Computed values

formula	symmetry	method	mean distance d_avg of the 7 nearest atoms from the V site [Å]
HfV3Si4	Pm	GGA-PBE	2.565